DFT results

Formula  Symmetry  Case  measured  Functional  Result
LuReOs  Imma  no spin  -  r²SCAN  crystallographic density D_x 17.30 g/cc; cohesive energy per atom 7.02 eV per atom; total DOS at the Fermi energy 0.729 per eV per atom
Hg2HfCl6  C2/m, #12  -  -  r2SCAN+rVV10  crystallographic density D_x 4.98 g/cc; cohesive energy per atom 3.28 eV per atom
Ag3TeI  Pmmn, #59  -  -  r2SCAN+rVV10  crystallographic density D_x 7.77 g/cc; cohesive energy per atom 2.78 eV per atom
InS  P4122  -  InS (Pnnm): density = 5.18 g/cm³  r2SCAN+rVV10  crystallographic density D_x 5.42 g/cc; energy relative to competing phases 16 meV atom⁻¹; cohesive energy per atom 3.55 eV per atom
CdInCl3  Pnma  -  -  r2SCAN+rVV10  crystallographic density D_x 4.31 g/cc; energy relative to competing phases -9 meV atom⁻¹; cohesive energy per atom 2.85 eV per atom
YAuSi  P6_3mc, #186  -  -  GGA-PBE  crystallographic density D_x 8.37 g/cc; energy relative to competing phases -71 meV atom⁻¹; cohesive energy per atom 4.78 eV per atom; total DOS at the Fermi energy 0.45 per eV per atom
GaSbO4  I41md  -  GaSbO4 (tetragonal, P42/mnm): density = 6.57 g/cm³  r2SCAN+rVV10  crystallographic density D_x 6.62 g/cc; energy relative to competing phases -106 meV atom⁻¹; cohesive energy per atom 4.74 eV per atom
ordered Cs0.4Li0.6I  C2/m, #12  -  -  r2SCAN+rVV10  crystallographic density D_x 4.04 g/cc; energy relative to competing phases 0 meV atom⁻¹; cohesive energy per atom 2.91 eV per atom